Computed values

Calculations on H in an interstitial position ($\mathrm{H_{i}}$) in Ge (germanium) (charge -1) with r2SCAN meta-GGA yield a distance from H to Ge (the 8th to 10th nearest Ge) of 2.97 Å and a stretching force constant between H and Ge (the 8th to 10th nearest Ge) of 0.1 eV/Å².